DFT results

RPBE//r2SCAN+rVV10 gives the etch reaction SrF2(s) + 2 H2(g) → SrH2(g) + 2 HF(g) of solid SrF<sub>2</sub> (space group Fm-3m) (remark: only r2SCAN+rVV10 has a lab check's verdict) a ΔE<sub>rxn</sub> per atom removed (overall reaction) of 7.72 eV.
HSE06 on r2SCAN geometries predicts that a Zn atom (bonded to 5 O; 3.90 Å from the defect) at an O vacancy (charge 0; the missing O was bonded to 1 In, 1 Ga and 1 Zn; nearest metals Zn at 1.6 Å, Ga at 1.9 Å, In at 1.9 Å, Ga at 2.6 Å and Ga at 3.0 Å) in amorphous InGaZnO<sub>4</sub> (remark: such values missed their lab check; a learned potential made the glass) has a C_Q (e²qQ/h) of ⁶⁷Zn of -33.8 MHz.
HSE06-D3(BJ)//r2SCAN+rVV10 predicts that the reaction Zn-O-H* + Hf(NMe2)4 → Zn-O-Hf(NMe2)3* + HNMe2 (next cycle's ligand exchange; following O-H* + ZnMe2 → O-ZnMe* + CH4 and then O-ZnMe* + H2O → O-Zn(OH)* + CH4; the grafted Zn is bonded to one O and one OH of the surface) on α-cristobalite SiO2(101) with 4.9 single silanols per nm² (1.63 nm² cell) (remark: r2SCAN+rVV10 missed its lab check on barriers; a barrierless path may exist; a lower path may exist) has an activation energy from the adsorbed state of 0.45 eV, a transition state energy with respect to the isolated reactants of -1.55 eV, a reverse barrier from the adsorbed products of 1.21 eV and an overall energy barrier including desorption (largest rise from any state to a later one) of 1.24 eV.
transition-state theory on rev-vdW-DF2//r2SCAN+rVV10 predicts that the reaction O-H* + MoF6 → O-MoF5* + HF on NH<sub>2</sub>/OH/NH-terminated amorphous Si<sub>2</sub>N<sub>2</sub>O (1.7, 3.4 and 3.4 groups/nm², respectively) (supercell area 1.18 nm², p<sub>gas</sub> = 10 Pa) (remark: this method missed its lab check on sticking probabilities; includes a surface proton's move; its edge-sharing tetrahedra may be unusually reactive; one patch of a glass that a learned potential made; the slab has a lower form) has a log10(net TOF / s⁻¹) at 150 °C, without competing reactions of 1.5, a log10(net TOF / s⁻¹) at 250 °C, without competing reactions of 0.9, a log10(net TOF / s⁻¹) at 350 °C, without competing reactions of 0.6 and a log10(net TOF / s⁻¹) at 450 °C, without competing reactions of 0.3.
ωB97M-V//r2SCAN+rVV10 gives SiHMe3 adsorbed on Si(100)-(2×1), with one OH and one H on each dimer, and every OH on the same side of the row (coverage 0.85 per nm², intact) (remark: not checked against measurements) an adsorption energy, negative when adsorption is favourable of -0.41 eV.
DFT-r2SCAN gives interstitial cobalt in 4H-SiC (total spin moment of 1 μB in the 0 charge state and 0 μB in the -1 charge state) (remark: one charge is never the lowest (negative U); such values missed their lab check) a free-to-bound emission linewidth at 0 K (electron capture in charge state 0) of 0.35 eV and an emission FWHM at 0 K for hole capture in charge state -1 of 0.36 eV.
LDA + Kubo-Greenwood on PBEsol geometries predicts that randomly distributed N interstitials in WSi<sub>2</sub> (space group I4/mmm) (defect-to-lattice-site ratio 12.2:100, frozen ions, orientationally averaged) (remark: not checked against measurements; the true value may be far higher, owing to localization; the host has few or slow carriers, so it may be off severalfold; a cell changed shape, which a film might not allow) has a residual resistivity ρ<sub>0</sub> of 504 μΩ-cm and a specific residual resistivity of the defects ρ<sub>0</sub>/c of 41 μΩ cm per % of sites.
r2SCAN-D4/SMD//B3LYP-D4 predicts that the aqueous oxidation of the Si-As bond of SiH2(OH)-AsH2 (a cluster model of arsenic-doped silicon) by peracetic acid (with 3 extra water molecules treated explicitly, 1 mol L⁻¹ etchant, oxidation via a multistep mechanism) (remark: this method missed its lab check) has a ΔG<sub>RC</sub> relative to isolated reactants (T = 25 °C) of 17.3 kJ/mol, a Gibbs energy of the first transition state relative to the separated reactants (As-O forms and O-O breaks, 25 °C) of 46.6 kJ/mol, a Gibbs energy of the first intermediate relative to the separated reactants (with the bond whole after the oxidant has split, 25 °C) of -233.8 kJ/mol, a ΔG<sub>TS2</sub> relative to the free reactants (Si-O bond forming, T = 25 °C) of -219.3 kJ/mol, a Gibbs energy of the second intermediate relative to the separated reactants (adduct after the oxidant has split, 25 °C) of -243.3 kJ/mol and a G(TS3, Si-As breaking) − ΣG(isolated reactants) at 25 °C of -224.6 kJ/mol.
DFT-r2SCAN gives a Zn atom (neighbours O at 1.88, 1.89 and 1.93 Å; nearest metal Ga at 2.77 Å; 2.05 Å from the defect) at an O vacancy (charge +2; the missing O was bonded to 1 In and 3 Zn; nearest metals Zn at 1.9 Å, Zn at 2.1 Å, In at 2.2 Å, Zn at 2.5 Å and Zn at 3.6 Å) in In-Ga-Zn oxide (amorphous, 1:1:4 metal atomic ratio) (remark: not checked against measurements; a learned potential made the glass; without the cell's charged background, about 0.2 eV higher per unit of positive charge; with the core hole its sign may differ) an initial-state Zn 1s core-level binding energy shift relative to the Zn average in the defect-free film of 1.36 eV and an initial-state Zn 1s core-level binding energy shift relative to the same atom in the defect-free structure of 1.40 eV.
r2SCAN ΔSCF on HSE06 geometries predicts that an Al atom (bonded to 5 O at 1.80 to 1.91 Å; 3.9 Å into the amorphous Al2O3 from the interface) in a stack of o-Hf<sub>0.5</sub>Zr<sub>0.5</sub>O<sub>2</sub>(100)/a-Al<sub>2</sub>O<sub>3</sub> heterostructure (remark: atoms' shifts narrowly missed their lab check; one small model of the interface; the alloy is an ordered stand-in; the frozen core made Al's shifts 12% off in test molecules) has an Al 2p XPS peak shift towards higher binding energy from the average position inside the amorphous Al<sub>2</sub>O<sub>3</sub> of -0.27 eV.
r2SCAN+rVV10 predicts that OH adsorbed on amorphous HfO2 with 6.7 F per nm² (coverage 0.84 per nm², intact) (remark: one small patch, and a learned potential made the glass; the surface is metastable, as it has a lower form; a bond of the surface opens) has an adsorbate charge state from Bader charge analysis (net charge, electron gain negative) of -0.69 e, a VL shift upon adsorption of 0.46 eV and an adsorbate magnetic moment, Hirshfeld spin analysis, magnitude of 0.00 μB.
PBEsol on rescaled r2SCAN geometries predicts that hydrogen diffusing interstitially in RuO<sub>2</sub> (space group P4<sub>2</sub>/mnm) (remark: not checked against measurements; run without spin, though r2SCAN would give the crystal moments) has a diffusion barrier along [001] without ZPE correction of 0.76 eV and a ZPE-corrected migration barrier in the [001] direction (ZPE from r2SCAN) of 0.61 eV.
DFT-r2SCAN predicts that a niobium-for-magnesium substitution in MgO (space group Fm-3m) (neutral defect with 3 unpaired electrons) has an onsite force constant Φ<sub>ii</sub> of the niobium atom along any direction of 23.3 eV/Å².
CCSD(T)//PBE0-D3(BJ) predicts that the gas-phase reaction Si(NMe2)3(OiPr) → Si(NMe2)3 + OiPr (remark: not checked against measurements) has a DH_298 (bond dissociation enthalpy) of 521.7 kJ/mol.
HSE06 on r2SCAN geometries predicts that an O atom (bonded to 2 In and 1 Ga; 2.78 Å from the defect) at an O vacancy holding one H (charge +1; as H on metal; the missing O was bonded to 2 In, 1 Ga and 1 Zn; nearest metals In at 2.1 Å, In at 2.3 Å, Ga at 2.3 Å, Zn at 3.0 Å and Zn at 3.4 Å) in In-Ga-Zn oxide (amorphous, 2:1:3 metal atomic ratio) (remark: such values missed their lab check; a learned potential made the glass) has a nuclear quadrupole coupling constant C_Q of ¹⁷O of 4.86 MHz.
RPBE on rescaled r2SCAN geometries gives the W-F pair (W on Cu's site and F on Cu's site) in Cu (space group Fm-3m) (108-site supercell, 4.11 Å apart, on lattice sites 3.57 Å apart, sharing no host neighbours) (remark: the same calculation in r2SCAN missed its lab check on indium's pairs in Cu and Ag) a binding energy (positive for attraction) of -0.006 eV.